crystal, symmetry, case, method, remark, ¹⁷O HFC principal value A_ii (lowest in magnitude) [MHz], intermediate-magnitude principal value of the ¹⁷O hyperfine tensor [MHz], ¹⁷O principal hyperfine coupling constant (largest in magnitude) [MHz], core-polarization contribution to the ¹⁷O isotropic hyperfine coupling constant [MHz]
cubic yttrium oxide, Ia-3, "Ge-on-Y substitution complexed with a Hf-on-Y substitution (Ge_Y–Hf_Y), charge -1, spin 1/2, on the Y site with 6 O at a mean 2.28 Å and the Y site with 6 O at a mean 2.28 Å, about C1 symmetry, nucleus: O with 3 Y at 2.18 to 2.24 Å, 2.95 Å from the atom with the most spin", HSE06, -, -6.95, -7.28, -15.3, 1.89
alpha-Al2O3, R-3c, "La on Al's site next to interstitial O, charge +1, spin 1/2, about C1 symmetry, nucleus: O with 3 Al at 1.81 to 1.93 Å and 1 La at 2.16 Å, 2.4 Å from the atom with the most spin", HSE06, -, -0.40, -0.52, -12.1, 2.81
MgO, Fm-3m, "B on Mg's site next to Li on Mg's site, charge +1, spin 1/2, about Cs symmetry, nucleus: O with 6 Mg at 2.08 to 2.14 Å, 2.89 Å from the atom with the most spin, mean of 2 alike", HSE06, "HSE06, which gave the structure, may spread the hole too far", 3.61, 3.63, -15.7, 5.25
HfO2, Pca21, "Sc on Hf's site next to Ta on Hf's site, charge +1, spin 1/2, about C1 symmetry, nucleus: O with 2 Hf at 2.02 to 2.12 Å and 1 Sc at 2.14 Å, 2.67 Å from the atom with the most spin", HSE06, the electron may be partly the host's own, 0.93, 1.15, -21.4, 6.14
HfZrO4, Pc, "Mn on Hf's site, polar orthorhombic phase, Hf and Zr in alternate (001) planes, charge +1, spin 2, about C1 symmetry, nucleus: O with 1 Mn at 1.90 Å, 1 Hf at 2.10 Å and 1 Zr at 2.26 Å, 1.9 Å from the atom with the most spin", HSE06, a state with opposed spins is lower; the ground state is unsure, -0.50, 5.31, -23.0, 5.29
monoclinic ZrO2, P21/c, "Cl on O's site next to Sr on Zr's site, charge -2, spin 1/2, on the O site with 3 Zr at a mean 2.09 Å, about C1 symmetry, nucleus: O with 4 Zr at 2.14 to 2.30 Å, 3.75 Å from the atom with the most spin", HSE06, -, 1.35, 1.51, -5.21, 1.42
α-quartz silica, -, "As-on-Si substitution complexed with a Ga-on-Si substitution (As_Si–Ga_Si), charge -1, spin 1/2, about C1 symmetry, nucleus: O with 1 Si at 1.62 Å and 1 As at 1.88 Å, 1.88 Å from the atom with the most spin", HSE06, this charge is never the stable one, -53.3, -53.6, -185, 35.9
HfSiO4, I41/amd, "B on Si's site next to Y on Hf's site, charge -1, spin 1/2, about Cs symmetry, nucleus: O with 1 Si at 1.63 Å and 2 Hf at 2.12 to 2.24 Å, 4.56 Å from the atom with the most spin, mean of 2 alike", HSE06, -, -0.03, 0.11, -7.35, 1.85